optPBE-vdW predicts that Se_Bi in BiSbSc2 [Pbcm, #57] (1 in 8) has an average DOS within approximately ±0.4 eV of the Fermi level of 0.340 states/eV per atom. r²SCAN+SOC gives a neutral Hf vacancy (site 1 of 3) in Hf3Nb3TiC7 [Cm] (42-atom cell) an average DOS within approximately ±0.4 eV of the Fermi level of 0.269 states/eV per atom.